First-principles data

1. GaIr4Mn3 (Pmmm), (001) in-plane biaxial strain of -2.4%: r2SCAN magnetic moment per atom 1.31 μB per atom
2. AgHfMn (I4mm): PBEsol magnetic moment per atom 0.89 μB per atom
3. diiron silicide (P-62m): PBEsol magnetic moment per atom 1.29 μB per atom
4. LaMnAl6 (P4/mmm), spins ferromagnetic: PBEsol+SOC magnetic moment per atom 0.33 μB per atom
5. ZrCrSi4C6 (Pmm2), -3% uniaxial strain along [001]: LDA magnetic moment per atom 0.08 μB per atom
6. CrF6Tl2 (P-3m1): r2SCAN magnetic moment per atom 0.22 μB per atom
7. BaCo2Si (P63/mmc), -1.2% biaxial strain in the (0001) plane: HSE06 magnetic moment per atom 0.84 μB per atom
8. CdCoMnSi (P4mm): WC magnetic moment per atom 0.63 μB per atom